{"formula": "Ta2Nb6O", "sg": "I4/mmm", "xc": "r²SCAN", "density [g/cm³]": 10.23, "energy above competing phases [meV/atom]": 22, "cohesive energy [eV/atom]": 6.85, "states at Fermi level [per eV per atom]": 0.81}
{"formula": "rhombohedral MgGe4Se5", "sg": "R-3m", "xc": "r2SCAN+rVV10", "density [g/cm³]": 5.41, "energy above competing phases [meV/atom]": 89, "cohesive energy [eV/atom]": 3.56}
{"formula": "cubic LiCaZn12", "sg": "Fm-3c", "xc": "LDA", "density [g/cm³]": 6.86, "energy above competing phases [meV/atom]": -8, "states at Fermi level [per eV per atom]": 0.18}
{"formula": "orthorhombic CaMg5Au", "sg": "Cmcm", "xc": "r²SCAN", "density [g/cm³]": 3.65, "energy above competing phases [meV/atom]": 12, "cohesive energy [eV/atom]": 2.30, "states at Fermi level [per eV per atom]": 0.43}
{"formula": "MAX-phase Ta2GaC", "xc": "r²SCAN", "density [g/cm³]": 13.00, "energy above competing phases [meV/atom]": -11, "cohesive energy [eV/atom]": 7.17, "states at Fermi level [per eV per atom]": 0.38, "experiment": "density = 13.05 g/cm³ (theoretical density from lattice parameters)"}
{"formula": "orthorhombic KCdGaSb2", "sg": "Pnma", "xc": "HSE06+D3", "density [g/cm³]": 5.27}
{"formula": "Ti3Re6Al", "sg": "Amm2", "xc": "PBEsol", "density [g/cm³]": 14.68, "energy above competing phases [meV/atom]": 32, "states at Fermi level [per eV per atom]": 0.53}
{"formula": "Cs2Te2S", "sg": "Pnma", "xc": "r2SCAN+rVV10", "density [g/cm³]": 4.71, "energy above competing phases [meV/atom]": 20, "cohesive energy [eV/atom]": 2.89}
{"formula": "rhombohedral aluminum fluoride oxide", "sg": "R3m", "xc": "r2SCAN+rVV10", "density [g/cm³]": 3.30, "energy above competing phases [meV/atom]": 241, "cohesive energy [eV/atom]": 5.86}
{"formula": "orthorhombic Y2CrO5", "sg": "Pnma", "xc": "r²SCAN", "density [g/cm³]": 4.91, "energy above competing phases [meV/atom]": 14, "cohesive energy [eV/atom]": 6.51}
{"formula": "half-Heusler ScPtSb", "sg": "F-43m", "xc": "r²SCAN", "density [g/cm³]": 9.38, "energy above competing phases [meV/atom]": -265, "cohesive energy [eV/atom]": 5.39}
{"formula": "Li2Ge2Te3", "sg": "R-3m", "xc": "r²SCAN", "density [g/cm³]": 5.10, "energy above competing phases [meV/atom]": 106, "cohesive energy [eV/atom]": 2.98}